{"compound": "Cu₂CdSiTe₄(103)/hexagonal GaN(10-10) junction", "method": "r2SCAN+rVV10 with HSE06 band edges", "hole barrier from Cu₂CdSiTe₄ into GaN [eV]": 1.39, "electron barrier from GaN into Cu₂CdSiTe₄ [eV]": -0.667}
{"compound": "P-43m Cu3NbSe4(110) on Pm-3m BaSnO3(110), fit 2", "method": "r2SCAN+rVV10 with HSE06 band edges", "hole barrier from Cu₃NbSe₄ into BaSnO₃ [eV]": 2.54, "electron barrier from BaSnO₃ into Cu₃NbSe₄ [eV]": 2.10}
{"compound": "AgGaS₂(101)/tetragonal BaTiO₃(100) junction", "method": "r2SCAN+rVV10 with HSE06 band edges", "hole barrier from AgGaS₂ into BaTiO₃ [eV]": 2.45, "electron barrier from BaTiO₃ into AgGaS₂ [eV]": 1.43}
{"compound": "R-3 CaSnO3(0001) on P-3m1 HfSe2(0001)", "method": "r2SCAN+rVV10 with HSE06 band edges", "hole barrier from CaSnO₃ into HfSe₂ [eV]": -0.930, "electron barrier from HfSe₂ into CaSnO₃ [eV]": 2.87}
{"compound": "GaP(110)/Bi₂Te₂S(0001) junction", "method": "r2SCAN+rVV10 with HSE06 band edges", "hole barrier from GaP into Bi₂Te₂S [eV]": -0.101, "electron barrier from Bi₂Te₂S into GaP [eV]": 1.88}
{"compound": "BiOI(001)/BaO(100) junction", "method": "r2SCAN+rVV10 with HSE06 band edges", "hole barrier from BiOI into BaO [eV]": -2.13, "electron barrier from BaO into BiOI [eV]": -3.35}
{"compound": "WSe₂(0001)/PbTi₃O₇(001) junction", "method": "r2SCAN+rVV10 with HSE06 band edges", "hole barrier from WSe₂ into PbTi₃O₇ [eV]": 1.95, "electron barrier from PbTi₃O₇ into WSe₂ [eV]": 0.0770}
{"compound": "Cmcm SnSe(010) on F-43m SiC(110)", "method": "r2SCAN+rVV10 with HSE06 band edges", "hole barrier from SnSe into SiC [eV]": 1.06, "electron barrier from SiC into SnSe [eV]": -0.678}